1. amorphous InGaZnO_x (In/Ga/Zn molar ratio 2/3/1), In atom (bonded to 5 O; 3.44 Å from the defect) at an O vacancy holding two H (charge 0; as two H on metals; the missing O was bonded to 2 In, 1 Ga and 1 Zn; nearest metals In at 1.8 Å, Ga at 2.1 Å, Zn at 2.4 Å, In at 2.4 Å and In at 3.4 Å): HSE06 on r2SCAN geometries (remark: such values missed their lab check, which had only other elements; a learned potential made the glass) ¹¹⁵In nuclear quadrupole coupling constant (C_Q) -168 MHz
2. amorphous InGaZnO_x (In/Ga/Zn molar ratio 4/2/3), In atom (bonded to 6 O at 2.08 to 2.46 Å), pristine, quenched model 2: HSE06 on r2SCAN geometries (remark: such values missed their lab check, which had only other elements; a learned potential made the glass) ¹¹⁵In nuclear quadrupole coupling constant (C_Q) -203 MHz
3. non-crystalline In-Zn oxide of metal composition In:Zn = 1:1, In atom (with a share of the trapped electrons; neighbours O at 2.16, 2.21 and 2.26 Å; nearest metal Zn at 2.74 Å; 2.02 Å from the defect) at an O vacancy (charge 0; the missing O was bonded to 3 In and 1 Zn; nearest metals Zn at 1.8 Å, In at 2.0 Å, In at 2.5 Å, In at 2.7 Å and Zn at 2.8 Å): HSE06 on r2SCAN geometries (remark: such values missed their lab check, which had only other elements; a learned potential made the glass) ¹¹⁵In nuclear quadrupole coupling constant (C_Q) -345 MHz, quadrupolar asymmetry parameter η_Q 0.22
4. amorphous InGaZnO_x (In/Ga/Zn molar ratio 10/1/1), In atom (bonded to 6 O; 3.41 Å from the defect) at an O vacancy holding one H (charge +1; as H on metal; the missing O was bonded to 3 In; nearest metals In at 2.0 Å, In at 2.3 Å, In at 2.4 Å, In at 3.1 Å and In at 3.6 Å): LAK on r2SCAN geometries (remark: such values missed their lab check, which had only other elements; a learned potential made the glass) ¹¹⁵In nuclear quadrupole coupling constant (C_Q) -220 MHz
5. amorphous InGaZnO_x (In/Ga/Zn molar ratio 2/2/1), In atom (bonded to 6 O; 3.54 Å from the defect) at interstitial H (charge -1; as H on metal; nearest metals Ga at 1.6 Å, Ga at 2.4 Å, Zn at 2.5 Å, Zn at 3.0 Å and In at 3.5 Å): LAK on r2SCAN geometries (remark: such values missed their lab check, which had only other elements; a learned potential made the glass; usually not the lowest form at this charge; includes a lasting rearrangement of the glass) ¹¹⁵In nuclear quadrupole coupling constant (C_Q) 280 MHz
6. InGaZnO₄ (amorphous, quench rate = 3 K/ps), In atom (bonded to 5 O; 2.50 Å from the defect) (the higher in coupling of 2 such) at an O vacancy holding two H (charge +2; as one H on metal and a hydroxyl; the missing O was bonded to 2 In and 1 Zn; nearest metals In at 2.1 Å, Zn at 2.1 Å, In at 2.2 Å, Ga at 2.9 Å and Zn at 3.4 Å): LAK on r2SCAN geometries (remark: such values missed their lab check, which had only other elements; a learned potential made the glass) ¹¹⁵In nuclear quadrupole coupling constant (C_Q) 391 MHz
7. amorphous InGaZnO_x (In/Ga/Zn molar ratio 1/2/1), In atom (bonded to 6 O at 2.10 to 2.46 Å), pristine, quenched model 4: r2SCAN with semicore states (remark: such values missed their lab check, which had only other elements; a learned potential made the glass) ¹¹⁵In nuclear quadrupole coupling constant (C_Q) -233 MHz
8. amorphous In-Ga-Zn oxide (In:Ga:Zn = 2:1:1), In atom (bonded to 5 O; 3.52 Å from the defect) at an O vacancy holding two H (charge 0; as two H on metals; the missing O was bonded to 1 In, 1 Ga and 1 Zn; nearest metals Zn at 1.5 Å, Ga at 2.0 Å, In at 2.2 Å, Ga at 2.8 Å and Zn at 3.7 Å): r²SCAN (remark: such values missed their lab check, which had only other elements; a learned potential made the glass) ¹¹⁵In nuclear quadrupole coupling constant (C_Q) -108 MHz, quadrupolar asymmetry parameter η_Q 0.71